DFT results

Formula; Symmetry; System; Functional; Result
Hf4TaNb3N4; I4mm; -; r²SCAN; "density ρ 12.09 g/cm³; mean nearest-neighbour distance 2.187 Å; unit-cell edge length a 4.657 Å; c-axis lattice parameter 15.57 Å; nearest-neighbor distance averaged over Nb atoms 2.200 Å; nearest-neighbor distance averaged over Ta atoms 2.175 Å"
ordered WSSe₀.₅Te₀.₅; Cm; atomically thin sheet, 2 monolayers; N12-SX; calculated E_gap 1.23 eV